{"compound": "Hf-doped GaAs (F-43m, 6.25% of Ga sites substituted, 1.4×10²¹ cm⁻³)", "system": "periodic dopants in the neutral charge state, lattice vectors of the r2SCAN-relaxed undoped host, spin-orbit effects omitted", "method": "TASK on r2SCAN geometries", "remark": "not checked against measurements", "calculated mean energy of the majority-spin in-gap impurity band above the valence band maximum [eV]": 1.73, "calculated lower edge of the majority-spin in-gap impurity band relative to the VBM [eV]": 1.47, "calculated upper limit of the majority-spin band of impurity gap states above the valence-band maximum (VBM) [eV]": 1.90, "occupation of the spin-up (majority) impurity band in the bandgap [%]": 50, "weight of the majority-spin in-gap impurity states on the Hf site [%]": 64, "projection of the spin-up (majority) in-gap impurity band onto the atoms adjacent to Hf [%]": 4}